Mg5Ge (R32, rhombohedral), neutral Mg vacancy (next to 3 Ge and 9 Mg), 24-atom cell; PBE+D2; average DOS within approximately ±0.4 eV of the Fermi level 0.429 states/eV per atom
SnSi5 (P3m1), (11-20) surface, 8.0 Å film, hydrogen-capped; GGA-PBE; E_vac − E_VBM 4.7 eV
MnCoB4 (Pmm2, orthorhombic); PET-OMat-S (machine-learned potential); average volume per atom 8 Å³/atom
Si2CN4 (Aea2, orthorhombic); GGA-PBE; computed bandgap energy 4.4 eV
Sn3SiGe4 (P-43m); PET-OMat-S (machine-learned potential); heat of formation 0.1 eV atom⁻¹
TiNbO4 (Cmmm); vdW-DF-cx; average DOS within approximately ±0.2 eV of the Fermi level 0.559 states/eV per atom
B2 AgCd, neutral Cd on the Ag site, 32-atom cell; GGA-PBEsol; average DOS within approximately ±0.4 eV of the Fermi level 0.249 states/eV per atom
TlIn (R-3m, rhombohedral), (10-10) surface plane, 4.0 Å film; GGA-PBE; vacuum work function 3.7 eV
InGaPAs (R3m, rhombohedral), neutral Ga vacancy, 28-atom cell; GGA-PBE; computed widest DOS gap near the Fermi level EF 0.396 eV; computed energy of the lowest unoccupied state relative to the highest occupied state 0.000 eV
ScLuO3 (C2/m), (001) surface, 17.6 Å film; PW91; electron affinity 2.4 eV
CsRbCd8As6 (P2/m, monoclinic); r2SCAN+D3(BJ) (remark: doubtful: it includes the strain energy of another functional's geometry); E_mix (ref. RbCd4As3 and CsCd4As3, both R-3m) 2.469 meV/atom
MoN (P3m1), P substituting for N, 1 in 18; PW91; average DOS within approximately ±0.4 eV of the Fermi level 0.541 states/eV per atom
HfVO4 (P21/c); GGA-PBE (remark: doubtful: it includes the strain energy of another functional's geometry); heat of formation -2.9 eV atom⁻¹
ZrPtSe2Te2, substitutional Bi impurity at the Te site (next to 2 Pt and 1 Zr) in a sheet, 25% Bi; GGA-PBE; thickness t measured between outermost atomic centres 3.618 angstrom; average bond length at the dopant site (3 nearest neighbors) 2.890 angstrom; per-atom area change ΔA/A0 2.332 %
ordered Ba0.5Sr0.5F2 (R-3m, rhombohedral); r²SCAN; computed widest DOS gap near the Fermi level EF 7.085 eV; computed energy of the lowest unoccupied state relative to the highest occupied state 7.085 eV
BeZnO2 (Cm, monoclinic); GGA-PBE; εs 9
Ru2Al3, (001) thin film, about 7 Å thick; r²SCAN (remark: doubtful); average DOS within approximately ±0.2 eV of the Fermi level 0.198 states/eV per atom
Bi4O4Cl3Br (Amm2, orthorhombic), two-dimensional crystal, 1 layer; optB88-vdW; computed direct gap Eg,dir 2.564 eV
β-disilver telluride, (001) surface plane, 15.2 Å film; r²SCAN; electron affinity 4.3 eV
4H-NbSe2 (P-6m2), sheet, 4 layers; LDA; average DOS within approximately ±0.2 eV of the Fermi level 0.874 states/eV per atom
Au2PbP2 (Cmcm, orthorhombic), neutral Au on the Pb site, 30-atom cell, from the pure elements; PBE+D3(BJ) (remark: doubtful: it includes the strain energy of another functional's geometry); energy of formation 0.6 eV
ordered Zr0.5Ti0.5C (R-3m, rhombohedral), substitutional Hf impurity at the Zr site, 1 in 7; PET-MAD-S 1.6 (machine-learned potential); substitution energy E_sub -0.3 eV
half-Heusler TiFeSb, (110) surface plane, 6.2 Å film; GGA-PBEsol; mean NN distance 2.437 angstrom; distance between the top and bottom atomic planes of the slab 4.287 angstrom; smallest interatomic separation 2.345 angstrom
orthorhombic osmium diboride (Pmmn, orthorhombic), (100) surface plane, 8.7 Å film; GGA-PBEsol; average DOS within approximately ±0.2 eV of the Fermi level 0.255 states/eV per atom
Ti3Se4Te2 (P-3m1, trigonal), neutral Se vacancy (site 1 of 2), 36-atom cell, from the pure elements; LDA (remark: doubtful: it includes the strain energy of another functional's geometry); energy of formation 2.9 eV
Co4Ag3Pd (R-3m, rhombohedral); GGA-PBEsol; net magnetization 0.9 μB per atom
diarsenic triselenide (C2/m, monoclinic), neutral Se on the As site (3-fold site), 30-atom cell, Se-rich; PET-OMat-S (machine-learned potential) (remark: doubtful: it includes the strain energy of another functional's geometry); energy of formation 0.9 eV
AgAlSSe (Cc), (010) surface, 4.2 Å film; HSE03; electron affinity 3.3 eV
cubic Y2O3 (Ia-3), neutral Y vacancy (site 1 of 2), 40-atom cell, O-rich; GGA-PBE; energy of formation 4.6 eV
InLiO (P4/mmm), (110) surface, 4.1 Å film; GGA-PBE; vacuum work function 3.7 eV
ordered Sn0.5Si0.5O2 (P-421m, tetragonal), (100) surface plane, 9.1 Å film; HSE06+D3(BJ)-ATM; electron affinity 5.0 eV
ScInAlAs3 (P3m1, trigonal), substitutional C impurity at the As site (next to 3 In and 3 Sc), 8.33% C; GGA-PBEsol; average DOS within approximately ±0.4 eV of the Fermi level 0.273 states/eV per atom